Calculations on PdPb3Bi2 (P4/nmm, #129) with isotropic Eliashberg theory in PBEsol yield an isotropic Eliashberg Tc of 3.8 K.

With r2SCAN+rVV10, we obtain for Zn4Sb2Te3 (P21212, #18) a shear modulus μ of 23 GPa and a Young's modulus of 60 GPa.